Simulation summary

* trigonal Mg2Ga2Se5 in P-3m1, for T = 300 K: r2SCAN+rVV10 median speed (heat carriers along the worst direction) 1.3 km/s, median lifetime (heat carriers along the worst direction) 53 ps
* orthorhombic Cr3AlB4 in Pmmm: DFT (r2SCAN) mean linear thermal expansion (100 K) 1.7 ppm/K, mean linear thermal expansion (200 K) 4.6 ppm/K, mean linear thermal expansion (300 K) 6.4 ppm/K, mean linear thermal expansion (400 K) 7.4 ppm/K, mean linear thermal expansion (500 K) 8.0 ppm/K, mean linear thermal expansion (700 K) 8.6 ppm/K